Calculated properties

HfSnO4 (space group Pnc2) by DFT-PBEsol -> volume 12.0 Å³ per atom
BiSbTe (space group P3m1), +4.5% uniaxial strain along [1-100] by DFT-PBEsol -> uniaxial stress, positive in tension 1.956 GPa
Ge9SnSi2 (space group Cm), +3% uniaxial strain along [010] by DFT-r2SCAN -> lattice constant a 14.92 Å, lattice constant b 4.137 Å, lattice constant c 9.577 Å, density 4.850 g/cm³, mean distance to the nearest neighbour 2.450 Å, shortest distance from Sn to its first shell of neighbours 2.593 Å
CuGe2SnTe5 (space group P3m1) by DFT-PBE (remark: doubtful: it includes the strain energy of another functional's geometry) -> formation energy -0.06 eV per atom
GeSi2O6 (space group C222) by DFT-PBEsol (remark: doubtful) -> shortest distance from Ge to its first shell of neighbours 1.749 Å, longest distance from Ge to its first shell of neighbours 1.749 Å
InGa2As3 (space group Pm), Pm order with 44% unlike pairs by PET-MAD-S 1.6 (machine-learned potential) -> volume 24.6 Å³ per atom
rutile TiO2 by DFT-PBEsol -> density 4.291 g/cm³, mean distance to the nearest neighbour 1.941 Å, lattice constant a 4.587 Å, lattice constant c 2.938 Å, mean distance from the Ti site to its 6 nearest neighbours 1.952 Å [experimental value: density 4260 kg/m³, or 4.26 g/cm³ (rutile, 298 K), a = 4.58, c = 2.95 Å (rutile)]
Ga2Ge4O11 (space group P-1), on the lattice of In2Ge4O11 by r2SCAN+rVV10 -> mean electron effective mass 0.34 electron masses
NaCsSe (space group P4/nmm) by LDA (VWN) -> calculated band gap 1.21 eV
YIn7N8 (space group Cmmm) by SevenNet-0 (machine-learned potential) -> formation energy 0.00 eV per atom
RuAl2 (space group I4/mmm), -1.5% uniaxial strain along [100] by DFT-PBE -> energy relative to the unstrained cell 2.430 meV/atom, uniaxial stress, positive in tension -3.514 GPa
Tl2Ba2CuO6 (space group I4/mmm), +3% biaxial strain in the (100) plane, other dimensions held by DFT-PBE -> mean in-plane stress, positive in tension 4.186 GPa